First-principles data

| Formula | Case | Method | Remark | Result |
|---|---|---|---|---|
| gaseous TeH(NiPr2) | name: (diisopropylamido)hydridotellurium | CCSD(T)//ωB97X-D3(BJ) | not checked against measurements | vertical IE 8.11 eV; adiabatic electron affinity (AEA) with the anion as a loose complex of fragments 0.78 eV; vertical electron detachment energy of the weakly bound anionic fragment complex 2.32 eV |
| gaseous LaCl3(PMe3) | name: trichloro(trimethylphosphine)lanthanum | B2GP-PLYP-D3(BJ)//ωB97X-D3(BJ) | not checked against measurements | vertical IE 9.62 eV; IP_ad 8.28 eV; EA_vert 0.22 eV; adiabatic electron affinity EA_ad 0.70 eV; vertical detachment energy of the anion 1.16 eV |
| gaseous Mo(acac)3 | name: tris(acetylacetonato)molybdenum | PBE0-D3(BJ)//ωB97X-D3(BJ) | not checked against measurements | vertical IE 6.28 eV; IP_ad 5.67 eV; vertical detachment energy of the anion 0.84 eV |
| gaseous RhCl(CO)3 | name: tricarbonylchlororhodium | CCSD(T)//ωB97X-D3(BJ) | not checked against measurements | vertical IE 9.33 eV; IP_ad 9.16 eV; EA_vert 0.98 eV; adiabatic electron affinity EA_ad 1.51 eV; vertical detachment energy of the anion 2.43 eV |
| gaseous CoCl2(SMe2) | name: dichloro(dimethyl sulfide)cobalt | CCSD(T)//ωB97X-D3(BJ) | not checked against measurements | vertical IE 9.24 eV; EA_vert 1.67 eV; adiabatic electron affinity EA_ad 1.75 eV; vertical detachment energy of the anion 1.90 eV |
| gaseous Mn(NH2)(CO)3 | name: amidotricarbonylmanganese | CCSD(T)//ωB97X-D3(BJ) | not checked against measurements | vertical IE 8.46 eV |
| gaseous Al(MeCp)Me2 | name: dimethyl(methylcyclopentadienyl)aluminium | CCSD(T)//ωB97X-D3(BJ) | not checked against measurements | vertical IE 8.04 eV; IP_ad 7.75 eV |
| gaseous Se(NH2)(NHtBu) | name: amido(tert-butylamido)selenium | r²SCAN-D4//ωB97X-D3(BJ) | not checked against measurements | vertical IE 8.21 eV |
| gaseous MnCp(CO)(NCMe) | name: (acetonitrile)(carbonyl)(cyclopentadienyl)manganese | PBE0-D3(BJ)//ωB97X-D3(BJ) | not checked against measurements; a ground state's spin is unsure | vertical IE 5.79 eV; IP_ad 5.30 eV; VDE of the anion after isomerisation 1.67 eV |
| gaseous HfF4(CO) | name: carbonyltetrafluorohafnium | CCSD(T)//ωB97X-D3(BJ) | not checked against measurements | vertical IE 14.49 eV; adiabatic electron affinity EA_ad 1.05 eV; vertical detachment energy of the anion 2.33 eV |
| gaseous Ti(NMe2)3(O2CH) | name: tris(dimethylamido)(formato)titanium | ωB97M-V//ωB97X-D3(BJ) | not checked against measurements | vertical IE 7.79 eV; IP_ad 6.91 eV; adiabatic electron affinity EA_ad 0.95 eV; vertical detachment energy of the anion 1.46 eV |
| gaseous NbCl5(PMe3) | name: pentachloro(trimethylphosphine)niobium | PBE0-D3(BJ)//ωB97X-D3(BJ) | not checked against measurements | vertical IE 9.31 eV; IP_ad 8.58 eV; EA_vert 2.38 eV; adiabatic electron affinity EA_ad 2.75 eV; vertical detachment energy of the anion 2.99 eV |